Calculations on the (010) surface of Zr2S3 (C2/m) (10.7 Å film) with LDA (remark: doubtful: it includes the strain energy of another functional's geometry) yield a surface formation energy of 0.90 J/m².
Calculations on the (110) face of BaPdSn (No. 198) (d_slab = 10.0 Å) with GGA-PBEsol yield a surface formation energy of 0.73 J/m².
With EAM (force field), we obtain for the (11-20) surface of Ag2Cu7 (R-3) (6.8 Å film) a surface formation energy of 1.21 J/m².
With r²SCAN+D3(BJ), we obtain for the (101̄1) face of BaAl₂Ti₂O₈ (No. 147) (d_slab = 4.1 Å) a surface formation energy of 0.95 J/m².
Calculations on the (010) face of Ba₃In₂Bi₄ (No. 12) (d_slab = 9.8 Å) with r²SCAN+SOC (remark: doubtful: it includes the strain energy of another functional's geometry) yield a surface formation energy of 0.51 J/m².
With GGA-PBEsol, we obtain for the (110) face of Hf₅TaFe₄ (No. 123) (d_slab = 4.4 Å) a surface formation energy of 2.16 J/m².
With GGA-PBEsol, we obtain for the (112̄0) face of La₂Ag₂SiSn (No. 156) (d_slab = 9.3 Å) a surface formation energy of 1.17 J/m².
With r²SCAN+D4, we obtain for the (010) face of In₅N₂P₃ (No. 8) (d_slab = 5.8 Å) (remark: doubtful: it includes the strain energy of another functional's geometry) a surface formation energy of 0.96 J/m².